ilmenite-type ZnTiO3 (R-3), (0001) surface, 9.4 Å film by rigid-ion Morse (force field) -> surface energy 0.98 J/m²
MoPt2-type Ni<sub>2</sub>V, (010) slab, slab thickness = 8.9 Å by GGA-PBEsol (remark: doubtful: it includes the strain energy of another functional's geometry) -> surface energy 3.59 J/m²
ordered Cd<sub>0.5</sub>Hg<sub>0.5</sub>Te (No. 156), (11-20) slab, slab thickness = 9.4 Å by MACE-MPA-0 (machine-learned potential) -> surface energy 0.10 J/m²
Ag<sub>3</sub>Pt (No. 221), (111) slab, slab thickness = 6.9 Å by GGA-PBEsol -> surface energy 1.19 J/m²
Ti<sub>2</sub>ZrN<sub>3</sub> (No. 139), (110) slab, slab thickness = 8.8 Å by GGA-PBE -> surface energy 1.22 J/m²
orthorhombic MnP, (001) slab, slab thickness = 11.7 Å by rVV10 (remark: doubtful: it includes the strain energy of another functional's geometry) -> surface energy 2.07 J/m²
CdPbSSe (No. 160), (11-20) slab, slab thickness = 6.1 Å by GGA-PBEsol -> surface energy 0.38 J/m²
chalcopyrite CuInSe2 (I-42d), (110) surface, 4.1 Å film by GGA-PBEsol -> surface energy 0.36 J/m²
Hf3Sb (P63/mmc), (0001) surface, 5.2 Å film by PET-OMAD-S (machine-learned potential) -> surface energy 1.34 J/m²
CrTiC<sub>2</sub> (No. 166), (11-20) slab, slab thickness = 8.8 Å by GGA-PBEsol (remark: doubtful) -> surface energy 3.05 J/m²
MoNb (No. 65), (010) slab, slab thickness = 13.6 Å by PET-OMAD-S (machine-learned potential) -> surface energy 2.56 J/m²
ZnHgCdS<sub>3</sub> (No. 156), (11-20) slab, slab thickness = 4.0 Å by GGA-PBE (remark: doubtful: it includes the strain energy of another functional's geometry) -> surface energy 0.20 J/m²